## YBiO2I2 (P4mm), (001)-plane biaxial strain: +3%
MS2 results
calculated minimum direct band gap: 2.193 eV

## IrAg5 (Cmmm)
DFT-HSE06 results
calculated bandgap: 0.0 eV

## Ba2HFCl2 (P-4m2)
DFT-PBEsol results
volume: 22 A^3/atom

## KNaC2 (Pmmn)
DFT-PBEsol results
low-frequency dielectric constant: 7

## Na2Ga2O2SSe (Pm), (001)-plane biaxial strain: -1%
DFT-r2SCAN results
first-shell Na bond distance (max.): 2.373 angstrom
out-of-plane strain ε⊥ for the (001) orientation: 0.881 %

## Ca3Mn2O5 (Immm)
r2SCAN+rVV10 results
heat of formation: -2.7 eV/atom

## AuPbAs (P3m1)
DFT-PBEsol results
stiffness matrix element C33: 70.82 GPa
stiffness matrix element C44: 20.69 GPa
Poisson's ratio νH in the Hill approximation: 0.370
speed of sound (longitudinal, polycrystalline): 2.906 km/s
vt (polycrystal): 1.320 km/s
Debye characteristic temperature from elastic data: 154.5 K

## LaAuAs (P6_3/mmc)
PET-MAD-S 1.6 (machine-learned potential) results
shear modulus (VRH average): 25.55 GPa
aggregate Young's modulus Y (VRH): 68.39 GPa
stiffness matrix element C11: 105.4 GPa
stiffness matrix element C12: 63.97 GPa
stiffness matrix element C13: 51.36 GPa
stiffness matrix element C33: 94.06 GPa

## TaSe2 (R-3m), (0001)-plane biaxial strain: +1%
r2SCAN+D3(BJ) results
remark: without LO-TO splitting
highest Γ-point phonon frequency: 264 cm⁻¹

## ZrSnSe4 (P2/m)
vdW-DF-cx results
electronic DOS in a window of about ±0.4 eV centered on the Fermi energy: 0.351 states/eV per atom
SnSe2–ZrSe2 mixing energy (R-3m endmembers as reference): 53.92 meV/atom

## Mo4WRu (P4/mmm)
MACE-MPA-0 (machine-learned potential) results
heat of formation: 0.1 eV/atom

## RhPd3 (I4/mmm)
DFT-PBEsol results
calculated bandgap: 0.0 eV